Simulation summary

When Rb4InGe3Br12 (space group Im-3m) is calculated with r2SCAN+rVV10, the Drude plasma frequency is 1.87 eV, the Fermi velocity v_F (rms) is 6.80 ×10⁵ m/s and the ρ_0λ product is 97.2 ×10⁻¹⁶ Ω m².

When Br8 Rb1 Ti2 (space group P-1) is calculated with hybrid DFT (HSE06), the max abs(m) in Ti atomic spheres is 0.79 Bohr magnetons.

We ran DFT (r2SCAN) on Co1 W1 (space group P6₃/mmc) and found that its density of states at the Fermi energy including spin-orbit interaction is 0.55 per eV per atom and its spin-orbit-corrected cohesive energy E_coh is 5.97 eV atom⁻¹.

When Sr2Au15In2 (space group R-3m) is calculated with DFT (r2SCAN), the density of states at the Fermi energy is 0.38 per eV per atom.